Calculations on the reaction O2* → 2 O* on Si-terminated IrSi(011) (axes b < a < c) with harmonic transition-state theory on r²SCAN+rVV10//rev-vdW-DF2 (remark: the same calculation in rev-vdW-DF2 missed its lab check on barriers; it probably has a faster way to split) yield a base-10 logarithm of the forward reaction rate constant in s⁻¹ at 200 °C of 12.6, a base-10 logarithm of the forward reaction rate constant in s⁻¹ at 300 °C of 12.7, a base-10 logarithm of the forward reaction rate constant in s⁻¹ at 400 °C of 12.8, a log10 k_b (s⁻¹ per site, unit coverages) at 300 °C of -9.2 and a log10 γ at 300 °C, γ = reaction probability per gas-surface collision of 0.0. Calculations on the fourth transition state in the aqueous cleavage of the Si-N bond of Si(SiH3)(NH2)2-NHSiH3 (a cluster model of silicon-rich nitride) by HF (3 further explicit waters, etchant at 1 mol/L, associative path; at this point: H transfer) with B3LYP-D4/C-PCM yield an internuclear distance of the scissile Si–N bond to the leaving group of 1.942 Å and a magnitude of the imaginary wavenumber of 799 cm-1. With optB88-vdW//rev-vdW-DF2, we obtain for N2O* dissociation to NO* + N* at the (111) surface of copper (remark: the same calculation in rev-vdW-DF2 missed its lab check) an intrinsic activation energy of the surface step, from the adsorbed reactant of 1.41 eV and an E_a,app (from the gas-phase reactant) of 1.20 eV. Calculations on an isolated pair of neutral Ne and Re atoms (lowest electronic state found, spin-unrestricted) with scalar-relativistic r²SCAN yield a spin-squared expectation value ⟨S²⟩ at 0.25 Å of 0.77, a spin-squared expectation value ⟨S²⟩ at 0.3 Å of 3.75, a spin-squared expectation value ⟨S²⟩ at 0.35 Å of 3.75, a spin-squared expectation value ⟨S²⟩ at 0.4 Å of 3.75, a spin-squared expectation value ⟨S²⟩ at 0.45 Å of 3.76 and a spin-squared expectation value ⟨S²⟩ at 0.5 Å of 3.76.